- HBr-adsorbed β-Ga2O3(010) (rearranged, initially clean, 5.1 molecules/nm²), 1.37 nm² cell: r2SCAN+rVV10 (remark: a rebuilt layer, which a real surface needn't reach; from a provisional projection) average ICOHP of the Br-Ga bonds for added Br coordinated to 1 Ga -6.08 eV, mean ICOBI per Br–Ga bond, added Br with 1 Ga neighbors 0.84